First-principles data

Formula & Symmetry & Case & Method & Result & lab value \\
\hline
HfO$_2$ & P4$_2$/nmc, No. 137 & +1% biaxial strain in the (001) plane & DFT (PBE) & lowest optical phonon at the zone centre (negative if imaginary) -44.44 cm⁻¹; mean electronic relative permittivity 5.037; long-wavelength refractive index (mean over directions) 2.244; birefringence (extraordinary less ordinary index) -0.144 & unstrained HfO2 (phase not stated): electronic permittivity 4 (from refractive index squared), refractive index 1.95 (infrared) \\
In$_3$La & Pm$\bar{3}$m, No. 221 & on the lattice of LuIn3 & PET-OMat-S (machine-learned potential) & lowest optical phonon at the zone centre (negative if imaginary) 91.27 cm⁻¹ & - \\
Au$_2$Li & P$\bar{3}$m1, No. 164 & +3.6% biaxial strain in the (0001) plane & DFT (PBEsol) & lowest optical phonon at the zone centre (negative if imaginary) 41.24 cm⁻¹ & - \\
ordered Zr$_{0.5}$Ti$_{0.5}$N & P4/mmm, No. 123 & at 6 GPa & PET-OMAD-S (machine-learned potential) & lowest optical phonon at the zone centre (negative if imaginary) 231.8 cm⁻¹ & - \\
Sb$_2$Te$_3$ & R$\bar{3}$m, No. 166 & - & PBE+D3(BJ) & lowest optical phonon at the zone centre (negative if imaginary) 51.82 cm⁻¹ & - \\
cubic BaO$_3$Ti & Pm$\bar{3}$m, No. 221 & - & DFT (PBE) & lowest optical phonon at the zone centre (negative if imaginary) -249.3 cm⁻¹ & - \\
Al$_5$Cu$_3$HgMn$_3$ & P4mm, No. 99 & - & MACE-MPA-0 (machine-learned potential) & lowest optical phonon at the zone centre (negative if imaginary) 43.58 cm⁻¹ & - \\
rutile MgF2 & P42/mnm & - & r2SCAN meta-GGA & lowest optical phonon at the zone centre (negative if imaginary) 84.40 cm⁻¹; mean electronic relative permittivity 1.952; long-wavelength refractive index (mean over directions) 1.397; birefringence (extraordinary less ordinary index) 0.013 & electronic permittivity 1.9 (rutile), refractive index 1.39 (at 633 nm), size of the birefringence 0.012 (single crystal, at 589.3 nm) \\